Computed values

r2SCAN predicts that Ta2Pt9Al (space group P4/mmm) has an ε1 at 633 nm of 20 and an imaginary part of the dielectric function at 633 nm of 28. r2SCAN gives Cu4InP10 (space group R3m) an ε1 at 633 nm of 14 and an imaginary part of the dielectric function at 633 nm of 5.0. r2SCAN gives Ti3Nb3Si2 (space group R32) an ε1 at 633 nm of -0.62 and an imaginary part of the dielectric function at 633 nm of 26. r²SCAN+rVV10 predicts that La4BiTe3 (space group Cmmm) has an ε1 at 633 nm of 4.6 and an imaginary part of the dielectric function at 633 nm of 4.9. r²SCAN+rVV10 gives La8AsSe3S4 (space group R-3m) an ε1 at 633 nm of -0.89 and an imaginary part of the dielectric function at 633 nm of 1.9. r2SCAN gives PdPt2Ag (space group R-3m) an ε1 at 633 nm of -14 and an imaginary part of the dielectric function at 633 nm of 18. r2SCAN gives ZnGa15 (space group P-6m2) an ε1 at 633 nm of -48 and an imaginary part of the dielectric function at 633 nm of 29. r2SCAN predicts that MoNi9In2 (space group P4/mmm) has an ε1 at 633 nm of -7.0 and an imaginary part of the dielectric function at 633 nm of 28. r2SCAN gives La2NiPdAs2 (space group P-6m2) an ε1 at 633 nm of 9.3 and an imaginary part of the dielectric function at 633 nm of 17. r2SCAN gives CuGa5 (space group I4/mcm) an ε1 at 633 nm of -43 and an imaginary part of the dielectric function at 633 nm of 39. r2SCAN predicts that LaIn5 (space group Immm) has an ε1 at 633 nm of -23 and an imaginary part of the dielectric function at 633 nm of 28. r2SCAN predicts that Sc3IrZn (space group Cmcm) has an ε1 at 633 nm of -3.7 and an imaginary part of the dielectric function at 633 nm of 13. r2SCAN predicts that Ag2Au6In (space group C2/m) has an ε1 at 633 nm of -15 and an imaginary part of the dielectric function at 633 nm of 4.7. r2SCAN predicts that MgAuP (space group P3m1) has an ε1 at 633 nm of 6.4 and an imaginary part of the dielectric function at 633 nm of 4.5. r2SCAN gives ScIr2Ga4 (space group R-3m) an ε1 at 633 nm of 2.7 and an imaginary part of the dielectric function at 633 nm of 12. r2SCAN gives Sc4TcTl3 (space group P4/mmm) an ε1 at 633 nm of 5.4 and an imaginary part of the dielectric function at 633 nm of 22. r2SCAN gives Hf3CoCu2Al3 (space group P-62m) an ε1 at 633 nm of -0.34 and an imaginary part of the dielectric function at 633 nm of 22. r2SCAN predicts that CuPdSe2 (space group P-1) has an ε1 at 633 nm of 4.3 and an imaginary part of the dielectric function at 633 nm of 14. r2SCAN predicts that Sc4OsCd3 (space group P4/mmm) has an ε1 at 633 nm of 4.1 and an imaginary part of the dielectric function at 633 nm of 17. r2SCAN predicts that CaAlGe (space group P-6m2) has an ε1 at 633 nm of 6.8 and an imaginary part of the dielectric function at 633 nm of 7.2. r2SCAN gives ZnGa6Al (space group Amm2) an ε1 at 633 nm of -34 and an imaginary part of the dielectric function at 633 nm of 42. r2SCAN predicts that Zr2Ru5GeB2 (space group P4/mbm) has an ε1 at 633 nm of 14 and an imaginary part of the dielectric function at 633 nm of 21. r2SCAN predicts that RhAg2Zn3 (space group Cmmm) has an ε1 at 633 nm of -9.2 and an imaginary part of the dielectric function at 633 nm of 11. r2SCAN predicts that Y4RuAl12 (space group Im-3m) has an ε1 at 633 nm of 1.7 and an imaginary part of the dielectric function at 633 nm of 23. r2SCAN gives Ru2HfSb (space group P4/mmm) an ε1 at 633 nm of 19 and an imaginary part of the dielectric function at 633 nm of 18. r2SCAN predicts that TiW (space group P21/m) has an ε1 at 633 nm of 0.82 and an imaginary part of the dielectric function at 633 nm of 19. r2SCAN gives Ni8GaAs2 (space group Immm) an ε1 at 633 nm of -7.2 and an imaginary part of the dielectric function at 633 nm of 17. r2SCAN gives Gd2AlGe2 (space group C2/c) an ε1 at 633 nm of 5.0 and an imaginary part of the dielectric function at 633 nm of 18. r²SCAN+rVV10 gives InAsTe3 (space group P21/m) an ε1 at 633 nm of 15 and an imaginary part of the dielectric function at 633 nm of 28. r²SCAN+rVV10 predicts that Y6BiSb2Te3 (space group C2/m) has an ε1 at 633 nm of 7.4 and an imaginary part of the dielectric function at 633 nm of 4.7. r²SCAN+rVV10 gives In4Se3S2 (space group C2/m) an ε1 at 633 nm of 4.2 and an imaginary part of the dielectric function at 633 nm of 2.1. r2SCAN gives Ti3Au2Al (space group P4/mmm) an ε1 at 633 nm of 0.38 and an imaginary part of the dielectric function at 633 nm of 17.